DFT results

formula; symmetry; system; method; remark; surface energy per unit area [J/m2]
Mn₂ZnSn; Cmcm, #63; (221) facet; r²SCAN+rVV10; -; 1.15
YCoAl₄; Pmma, #51; (001) facet, spin polarisation off; DFT-r2SCAN; -; 1.42
Ti₃V₂N₅; P2/c, #13; (101) facet; DFT-r2SCAN; -; 1.47
BaTaO₃; Pm3̄m, #221; (221) facet; DFT-PBEsol; -; 1.43
PtAlO₂; R3̄m, #166; (011̄2) facet; DFT-r2SCAN; -; 1.48
Nb₃C₂; Fddd, #70; (010) facet; DFT-r2SCAN; -; 2.18
CsIBr₂; Pnma, #62; (210) facet; r²SCAN+rVV10; -; 0.19
ScMgPS; Pnma, #62; (101) facet; r²SCAN+rVV10; -; 0.91
Ga₄Bi₃As; P4̄3m, #215; (100) facet; r²SCAN+rVV10; -; 0.64
LaCo₄B₄; P4₂/n, #86; (100) facet, spin polarisation off; DFT-r2SCAN; -; 1.77
Cs₄Sb₂I₃Cl₉; P4mm, #99; (101) facet; DFT-r2SCAN; -; 0.08
CdPo; P6₃mc, #186; (101̄0) facet; DFT-r2SCAN; -; 0.18
VO; P63/mmc; (10-10) surface; DFT-r2SCAN; -; 1.84
ZrNb₂Fe₄Co; R3m, #160; (112̄3) facet; DFT-r2SCAN; -; 2.57
Y₃Ni₂Al₃O₁₂; R3̄, #148; (101̄1) facet; DFT-r2SCAN; may be polar; 1.59
Ca₃₈Mn₇Bi₁₅N₁₅; P4/mmm, #123; (001) facet; r²SCAN+rVV10; -; 1.26
K₂SiB₆As; R3̄m, #166; (0001) facet; DFT-r2SCAN; -; 0.01
Nb4V3Mn11; P-3m1; (10-12) surface; DFT-r2SCAN; -; 2.31
WCoBe; Imma, #74; (001) facet; DFT-r2SCAN; -; 3.13
V₇Tc₇Ni₃Al₄B₁₄; Amm2, #38; (001) facet, spin polarisation off; DFT-r2SCAN; -; 2.44
KGa₂SbSe₂; P4̄m2, #115; (001) facet; r²SCAN+rVV10; -; 0.39
Na₂CoAlO₄; Pc, #7; (110) facet; DFT-r2SCAN; may be polar; 0.89
V₂SiS₄; Fd3̄m, #227; (310) facet; DFT-r2SCAN; -; 0.88
Zn5MnO5(OH)6F; P3m1; (11-21) surface, no spin; DFT-r2SCAN; -; 0.41